Relaxed structures from a DFT study of Ge on In's site at the P core of the 90° Shockley partial in InP (F-43m)

They can include metastable forms and reference structures, such as a clean host or a free molecule. Learned potentials proposed many of the starting structures, and made any amorphous part.

The defect in the dipole's cell (GeIn287P288, charge -1), relaxed in r2SCAN:
576
Lattice="20.4103 -20.5032 0.021 22.9027 20.5032 -0.0398 0 0 16.707" pbc="T T T"
P 21.218 -17.528 0.031
In 23.611 -16.67 0.027
P 16.278 -14.103 0.031
P 23.504 -14.11 0.013
In 18.693 -13.247 0.025
P 11.421 -10.685 0.037
P 18.676 -10.68 0.012
In 13.843 -9.808 0.013
In 21.088 -9.827 0.004
In 8.951 -6.374 0.029
In 16.334 -6.395 0.001
P 8.854 -3.818 0.028
In 3.962 -2.985 0.024
P 39.666 -0.436 -0.005
In 1.122 0.42 0.026
In 8.192 0.401 0.044
P 36.863 2.928 0.02
In 39.268 3.829 0.008
In 17.38 3.91 -0.012
P 31.891 6.338 0.03
P 24.602 6.417 -0.015
P 17.442 6.454 -0.003
In 34.32 7.225 0.021
In 19.832 7.297 -0.014
In 27.03 7.252 -0.009
P 19.835 9.847 -0.001
P 27.056 9.815 -0.004
In 15.033 10.657 0.012
In 22.234 10.7 -0.01
In 29.477 10.673 0.013
P 14.945 13.198 0.042
P 29.44 13.238 -0.002
P 22.173 13.254 -0.005
In 17.328 14.107 0.001
In 24.58 14.102 -0.01
P 24.454 16.657 -0.018
In 19.592 17.524 0.002
P 37.628 -3.852 0.056
P 3.548 -0.445 0.083
In 37.19 0.344 0.083
In 31.896 3.748 0.079
In 33.014 -3.056 0.152
In 14.543 0.603 0.194
P 33.659 -0.698 0.514
In 12.058 0.599 1.467
P 12.754 -3.722 1.935
P 31.846 -7.35 2.042
In 12.674 -6.302 2.039
P 29.989 -0.515 1.995
P 22.951 -0.429 2.04
In 25.402 0.435 1.964
P 11.43 3.044 2.016
P 25.718 2.982 2.041
In 28.186 3.792 2.04
In 6.757 3.888 2.04
In 13.785 3.963 2.037
In 9.066 7.275 2.029
P 17.62 -17.516 2.126
In 20.023 -16.661 2.121
P 19.912 -14.101 2.109
P 27.085 -14.067 2.07
In 15.027 -13.28 2.122
In 22.314 -13.251 2.101
P 15.039 -10.693 2.107
P 22.28 -10.691 2.092
P 29.452 -10.686 2.07
In 31.858 -9.882 2.072
In 10.219 -9.775 2.127
In 17.463 -9.826 2.103
In 24.675 -9.831 2.089
P 17.525 -7.257 2.1
P 24.711 -7.276 2.078
P 10.233 -7.184 2.114
In 19.952 -6.405 2.084
In 27.105 -6.428 2.079
P 27.199 -3.878 2.061
P 5.223 -3.822 2.124
P 20.098 -3.843 2.088
In 22.522 -2.968 2.065
In 29.592 -3.041 2.068
In 15.277 -2.924 2.06
P 15.903 -0.435 2.115
In 4.793 0.424 2.15
In 18.275 0.431 2.098
In 40.864 0.43 2.072
P 4.395 2.971 2.088
P 18.507 2.989 2.075
In 35.582 3.658 2.136
In 20.9 3.862 2.071
P 35.517 6.285 2.098
P 21.002 6.42 2.076
P 28.254 6.368 2.067
P 13.832 6.502 2.062
In 30.692 7.216 2.125
In 16.24 7.284 2.079
In 23.407 7.282 2.074
P 16.232 9.829 2.095
P 23.433 9.841 2.081
P 30.71 9.805 2.099
In 18.622 10.694 2.082
In 25.847 10.693 2.082
P 18.548 13.242 2.079
P 25.805 13.254 2.084
In 20.944 14.1 2.078
In 28.224 14.12 2.088
P 20.827 16.648 2.073
In 23.215 17.508 2.069
P 22.869 20.055 2.067
In 34.212 -6.436 2.184
In 7.646 -2.92 2.154
In 36.489 -2.873 2.153
P 36.031 -0.397 2.198
P 33.058 2.836 2.204
P 34.155 -3.912 2.275
P 7.248 -0.38 2.263
In 32.402 0.318 2.423
P 12.321 -0.419 3.856
In 28.82 0.42 4.022
P 30.657 -4.069 4.123
In 26.08 -2.985 4.147
In 11.642 -2.886 4.093
P 26.429 -0.443 4.121
In 37.418 0.419 4.089
P 14.918 2.993 4.114
P 22.09 2.99 4.149
In 10.269 3.938 4.115
In 24.513 3.853 4.132
P 10.261 6.481 4.117
P 21.228 -17.523 4.209
In 23.626 -16.669 4.2
P 16.298 -14.086 4.205
P 23.508 -14.111 4.189
In 25.9 -13.259 4.174
In 18.709 -13.238 4.196
P 11.424 -10.688 4.207
P 18.682 -10.677 4.188
P 25.853 -10.705 4.171
In 28.247 -9.877 4.158
In 13.836 -9.773 4.184
In 21.092 -9.828 4.18
P 21.14 -7.27 4.174
P 28.253 -7.337 4.157
P 13.867 -7.185 4.16
In 30.663 -6.582 4.156
In 16.317 -6.365 4.186
In 23.541 -6.401 4.165
In 9.03 -6.244 4.204
P 37.701 -3.867 4.187
P 16.431 -3.8 4.189
P 23.677 -3.847 4.158
P 9.066 -3.636 4.211
In 3.935 -2.996 4.202
In 18.897 -2.964 4.17
P 3.553 -0.451 4.194
P 19.358 -0.432 4.223
P 39.834 -0.434 4.222
In 1.145 0.427 4.181
In 14.713 0.415 4.189
In 21.787 0.439 4.154
P 29.367 2.935 4.162
P 36.913 2.967 4.223
P 7.88 3.103 4.151
In 17.309 3.845 4.152
In 39.309 3.856 4.179
P 31.892 6.318 4.231
P 17.401 6.405 4.167
P 24.619 6.417 4.152
In 34.32 7.221 4.175
In 12.653 7.304 4.16
In 19.797 7.268 4.16
In 27.045 7.266 4.15
P 12.639 9.844 4.16
P 19.812 9.824 4.167
P 27.082 9.838 4.163
In 15.043 10.656 4.188
In 22.214 10.686 4.167
In 29.506 10.722 4.175
P 15.007 13.192 4.221
P 22.151 13.24 4.17
P 29.508 13.306 4.168
In 17.38 14.097 4.183
In 24.56 14.091 4.168
P 24.434 16.645 4.163
In 19.658 17.523 4.178
In 31.885 3.72 4.285
In 32.956 -3.097 4.375
In 8.365 0.584 4.392
P 32.289 -0.618 5.01
In 10.851 0.588 5.657
P 30.221 -0.635 5.893
P 29.454 -10.681 6.247
In 27.114 -6.439 6.239
P 27.207 -3.891 6.237
In 29.607 -3.116 6.188
In 22.518 -2.975 6.247
P 36.249 -0.46 6.185
P 22.93 -0.436 6.248
In 25.33 0.464 6.22
P 11.438 3.04 6.178
P 18.483 2.984 6.241
P 25.691 3.004 6.235
In 20.89 3.849 6.231
In 28.141 3.846 6.218
In 13.821 3.878 6.222
P 13.828 6.44 6.239
P 20.996 6.41 6.243
In 9.067 7.274 6.215
In 23.404 7.27 6.237
In 25.844 10.677 6.25
In 28.213 14.099 6.249
P 17.632 -17.506 6.317
In 20.037 -16.653 6.304
P 19.916 -14.093 6.29
P 27.085 -14.069 6.276
In 15.078 -13.222 6.289
In 22.32 -13.248 6.279
P 15.057 -10.652 6.272
P 22.283 -10.687 6.271
In 31.852 -9.86 6.274
In 10.22 -9.774 6.29
In 17.482 -9.812 6.275
In 24.678 -9.827 6.253
P 17.537 -7.251 6.264
P 24.715 -7.272 6.255
P 31.845 -7.322 6.298
P 10.232 -7.184 6.289
In 34.237 -6.486 6.332
In 19.961 -6.402 6.267
In 12.672 -6.303 6.27
P 5.202 -3.85 6.281
P 20.098 -3.846 6.251
P 12.74 -3.716 6.274
In 36.538 -3.005 6.271
In 7.612 -2.927 6.277
In 15.243 -2.907 6.297
P 7.001 -0.437 6.326
In 4.631 0.418 6.318
In 18.115 0.438 6.295
In 40.968 0.455 6.289
P 4.385 2.979 6.276
In 35.679 3.846 6.298
In 6.757 3.881 6.266
P 28.238 6.407 6.252
P 35.563 6.41 6.278
In 30.678 7.247 6.288
In 16.226 7.267 6.257
P 16.228 9.817 6.277
P 23.428 9.829 6.25
P 30.704 9.827 6.27
In 18.624 10.673 6.26
P 18.563 13.221 6.271
P 25.796 13.237 6.251
In 20.958 14.092 6.27
P 20.85 16.642 6.269
In 23.237 17.514 6.266
P 22.965 20.07 6.28
P 34.206 -3.949 6.405
P 15.655 -0.369 6.41
P 33.253 2.926 6.395
In 33.921 0.44 6.703
P 10.58 -0.437 8.033
In 29.119 0.413 8.112
P 26.619 -0.428 8.223
In 25.899 -13.205 8.348
P 25.874 -10.654 8.344
In 28.274 -9.827 8.326
P 28.306 -7.273 8.331
P 13.894 -7.23 8.337
P 30.804 -3.866 8.317
P 16.476 -3.838 8.344
P 23.695 -3.835 8.336
In 18.917 -2.98 8.342
In 26.098 -2.951 8.305
In 11.269 -2.907 8.267
P 19.351 -0.446 8.335
In 37.38 0.397 8.263
In 21.75 0.452 8.313
P 7.938 2.981 8.333
P 22.067 2.999 8.328
P 29.4 2.956 8.282
P 15.005 3.114 8.327
In 10.297 3.893 8.276
In 17.38 3.909 8.335
In 24.487 3.87 8.318
P 10.258 6.443 8.296
P 24.597 6.424 8.335
P 17.442 6.453 8.339
In 12.649 7.281 8.329
In 19.833 7.295 8.337
In 27.024 7.261 8.341
P 12.63 9.835 8.35
P 19.836 9.845 8.349
P 27.052 9.823 8.347
In 22.237 10.693 8.345
P 29.438 13.243 8.347
In 24.587 14.097 8.349
P 21.236 -17.519 8.397
In 23.627 -16.658 8.385
P 16.287 -14.086 8.386
P 23.519 -14.096 8.369
In 18.706 -13.236 8.379
P 11.417 -10.669 8.389
P 18.682 -10.671 8.369
In 13.842 -9.802 8.365
In 21.096 -9.819 8.361
P 21.159 -7.257 8.361
In 8.95 -6.371 8.38
In 16.332 -6.393 8.354
In 23.572 -6.395 8.356
In 30.689 -6.414 8.374
P 37.688 -3.913 8.367
P 8.852 -3.815 8.381
In 3.973 -2.988 8.388
P 39.779 -0.447 8.354
In 1.177 0.433 8.433
In 8.191 0.402 8.399
P 36.896 2.939 8.385
In 31.888 3.761 8.418
In 39.306 3.854 8.366
P 31.888 6.348 8.378
In 34.311 7.248 8.361
In 15.038 10.645 8.37
In 29.474 10.679 8.358
P 14.96 13.19 8.431
P 22.179 13.247 8.354
In 17.364 14.049 8.364
P 24.465 16.652 8.354
In 19.643 17.499 8.355
P 3.587 -0.445 8.464
In 14.544 0.6 8.544
In 33.214 -3.065 8.561
P 33.952 -0.609 9.183
In 12.059 0.594 9.819
P 35.973 -0.609 10.164
P 12.751 -3.72 10.289
P 30.001 -0.538 10.281
In 25.369 0.451 10.308
P 27.086 -14.059 10.424
P 22.296 -10.679 10.447
P 29.444 -10.689 10.412
In 24.694 -9.82 10.438
P 24.764 -7.263 10.45
In 19.944 -6.402 10.442
In 27.161 -6.405 10.416
In 12.672 -6.3 10.393
P 27.216 -3.859 10.403
P 20.088 -3.84 10.44
In 29.621 -3.084 10.393
In 22.508 -2.96 10.411
In 15.274 -2.924 10.413
P 22.929 -0.422 10.391
P 4.402 2.976 10.448
P 11.431 3.04 10.367
P 18.506 2.991 10.426
P 25.705 2.994 10.392
In 28.169 3.809 10.394
In 6.761 3.894 10.397
In 13.79 3.946 10.392
In 20.899 3.865 10.425
P 35.506 6.31 10.44
P 21.002 6.422 10.431
P 28.245 6.38 10.42
P 13.845 6.482 10.421
In 9.068 7.267 10.379
In 16.252 7.267 10.431
In 23.408 7.282 10.431
P 16.248 9.811 10.445
P 23.435 9.84 10.439
P 30.705 9.819 10.447
In 18.637 10.678 10.443
In 25.85 10.692 10.439
P 25.81 13.253 10.443
In 20.964 14.093 10.443
In 28.229 14.118 10.445
P 20.832 16.645 10.45
In 23.222 17.51 10.437
P 22.86 20.059 10.446
P 17.637 -17.506 10.487
In 20.043 -16.648 10.482
P 19.92 -14.09 10.466
In 15.027 -13.273 10.472
In 22.324 -13.239 10.456
P 15.036 -10.688 10.46
In 31.837 -9.888 10.467
In 10.216 -9.767 10.481
In 17.461 -9.825 10.457
P 17.519 -7.255 10.456
P 10.231 -7.179 10.467
P 5.229 -3.825 10.487
In 36.521 -3.112 10.471
In 7.651 -2.922 10.512
P 15.903 -0.436 10.467
In 4.813 0.429 10.527
In 18.273 0.433 10.453
In 40.861 0.446 10.465
In 35.548 3.704 10.452
In 30.679 7.236 10.466
P 18.57 13.229 10.455
P 31.756 -7.309 10.571
In 34.205 -6.526 10.581
P 7.262 -0.38 10.626
P 33.024 2.868 10.564
P 34.165 -4.005 10.687
In 32.315 0.389 10.867
P 12.323 -0.42 12.211
In 28.808 0.405 12.325
In 11.644 -2.887 12.449
P 26.416 -0.437 12.448
P 23.522 -14.093 12.544
In 25.916 -13.234 12.529
P 18.677 -10.687 12.54
P 25.885 -10.667 12.525
In 28.295 -9.871 12.514
In 13.833 -9.773 12.54
In 21.088 -9.833 12.532
P 21.143 -7.272 12.524
P 28.412 -7.286 12.509
P 13.862 -7.185 12.514
Ge 30.65 -6.56 12.515
In 16.31 -6.364 12.541
In 23.544 -6.399 12.513
P 30.634 -4.225 12.482
P 16.427 -3.799 12.544
P 23.664 -3.845 12.498
In 18.892 -2.96 12.525
In 26.06 -2.975 12.479
P 39.565 -0.436 12.471
In 14.716 0.406 12.545
In 21.784 0.443 12.516
In 37.075 0.411 12.475
P 29.352 2.923 12.502
P 14.925 2.981 12.469
P 22.086 2.993 12.505
P 36.85 2.965 12.528
P 7.883 3.101 12.505
In 17.314 3.839 12.508
In 39.285 3.831 12.521
In 10.273 3.93 12.468
In 24.509 3.854 12.492
P 17.409 6.398 12.523
P 24.618 6.417 12.509
P 10.261 6.474 12.469
In 34.312 7.227 12.534
In 12.659 7.275 12.512
In 19.803 7.265 12.521
In 27.044 7.267 12.512
P 12.654 9.817 12.511
P 19.82 9.822 12.533
P 27.083 9.838 12.52
In 15.066 10.607 12.546
In 22.221 10.685 12.527
In 29.506 10.721 12.533
P 22.161 13.24 12.535
P 29.511 13.304 12.525
In 24.568 14.091 12.528
P 24.435 16.646 12.529
In 19.617 17.528 12.526
P 21.241 -17.515 12.568
In 23.638 -16.654 12.558
P 16.275 -14.107 12.556
In 18.693 -13.251 12.55
P 11.421 -10.685 12.56
In 9.032 -6.246 12.562
P 37.667 -3.876 12.597
P 9.07 -3.638 12.569
In 3.936 -2.995 12.562
P 3.543 -0.451 12.555
P 19.355 -0.429 12.58
In 1.134 0.432 12.556
In 31.844 3.778 12.636
P 31.873 6.356 12.575
P 15.027 13.138 12.588
In 17.388 14.079 12.551
In 32.938 -3.184 12.765
In 8.375 0.584 12.752
P 32.19 -0.714 13.258
In 10.857 0.587 14.016
P 30.15 -0.725 14.187
P 31.746 -7.297 14.478
P 11.441 3.039 14.534
In 20.013 -16.668 14.65
P 19.902 -14.106 14.641
P 27.082 -14.071 14.63
In 22.308 -13.256 14.631
In 15.064 -13.237 14.647
P 15.051 -10.664 14.623
P 22.279 -10.694 14.621
P 29.441 -10.699 14.613
In 31.828 -9.873 14.582
In 17.475 -9.819 14.627
In 24.675 -9.837 14.609
P 17.531 -7.256 14.614
P 24.736 -7.283 14.584
P 10.233 -7.189 14.646
In 34.204 -6.513 14.647
In 19.953 -6.404 14.612
In 27.136 -6.447 14.601
In 12.671 -6.304 14.627
P 5.205 -3.853 14.636
P 27.148 -3.906 14.572
P 20.098 -3.848 14.601
P 12.742 -3.718 14.63
In 29.55 -3.203 14.553
In 22.517 -2.972 14.597
In 7.614 -2.929 14.633
P 36.05 -0.454 14.6
P 22.943 -0.437 14.6
In 40.78 0.424 14.589
In 25.351 0.456 14.581
P 4.387 2.978 14.631
P 18.485 2.984 14.601
P 25.692 2.998 14.59
In 20.891 3.847 14.592
In 28.143 3.829 14.579
In 6.758 3.879 14.62
In 13.827 3.865 14.575
P 13.839 6.424 14.587
P 20.999 6.408 14.604
P 28.24 6.394 14.606
P 35.552 6.386 14.624
In 9.066 7.255 14.57
In 16.235 7.256 14.615
In 23.407 7.267 14.597
P 16.241 9.804 14.643
P 23.432 9.826 14.61
P 30.704 9.828 14.628
In 18.628 10.683 14.621
In 25.847 10.675 14.609
P 18.562 13.235 14.643
P 25.8 13.235 14.61
In 20.952 14.11 14.621
In 28.216 14.096 14.607
P 20.814 16.664 14.62
In 23.206 17.525 14.611
P 22.833 20.074 14.589
P 17.599 -17.518 14.654
In 10.221 -9.78 14.651
In 36.455 -2.982 14.672
In 15.245 -2.909 14.656
P 7.002 -0.438 14.679
In 4.634 0.418 14.67
In 18.118 0.438 14.655
P 33.188 2.946 14.703
In 35.626 3.813 14.655
In 30.674 7.25 14.657
P 34.153 -4.006 14.786
P 15.657 -0.37 14.769
In 33.619 0.429 15.025
P 10.582 -0.438 16.389
In 29.171 0.376 16.489
In 11.271 -2.908 16.622
P 26.647 -0.445 16.578
P 29.412 2.931 16.629
In 10.298 3.893 16.631
In 25.884 -13.225 16.705
P 25.85 -10.678 16.702
In 28.25 -9.864 16.701
P 21.152 -7.264 16.699
P 28.255 -7.321 16.696
P 13.896 -7.234 16.691
In 30.634 -6.483 16.681
In 23.565 -6.402 16.685
P 30.665 -3.964 16.68
P 16.482 -3.839 16.7
P 23.688 -3.842 16.683
In 18.925 -2.983 16.698
In 26.093 -2.961 16.678
P 19.361 -0.449 16.691
In 21.765 0.444 16.672
P 7.939 2.98 16.685
P 22.073 2.993 16.685
P 15.005 3.116 16.687
In 24.495 3.861 16.679
P 10.258 6.443 16.653
In 12.648 7.283 16.658
P 12.629 9.836 16.652
